First-principles data

PBE gives CdP4 in P2_1/c (uniaxial [001] strain of +2.25%, laterally clamped) (remark: doubtful: it includes the strain energy of another functional's geometry) a strain energy per atom of -5.182 meV per atom. PET-OMat-S (machine-learned potential) predicts that beta-Ge3N4 in P6_3/m (initial structure: P63/m) has a V/N of 12.7 Å³ per atom. PBE0 gives BaMgFeH6 in F-43m a computed smallest direct gap of 4.180 eV. PBEsol gives GaAlN2 in P4/mmm a heat of formation of -0.75 eV/atom. r2SCAN gives MgSO4 in Cmcm a computed smallest direct gap of 6.363 eV. PBE gives Ga2Ir in P4/mmm (on the lattice of Ga2Cu) a computed band gap of 0.00 eV. PBEsol gives RuOS in Pmn2_1 a d_max from Ru to its first coordination shell of 2.272 Å. r2SCAN predicts that ferroelectric CsH2PO4 has a total (electronic + ionic) dielectric constant of 5.8. As measured, CsH2PO4 (P21/m) has a static permittivity of 6.15 (285 K, at 9.5 GHz). PBE gives PrYAl4 in F-43m (ε_biax = +2% in the (001) plane, all other strains zero) (remark: doubtful) a strain energy per atom of 8.907 meV per atom. rigid-ion Morse (force field) gives MgZn3O4 in P3m1 ((0001)-plane biaxial strain: -3%) a V/N of 11.4 Å³ per atom. r2SCAN predicts that LiGaSiO4 in C2/m (at 12 GPa) has an effective mass of electrons of 0.44 m_e. r2SCAN gives In5Al3N8 in C2/m (+1% biaxial strain in the (010) plane) a computed band gap of 1.56 eV.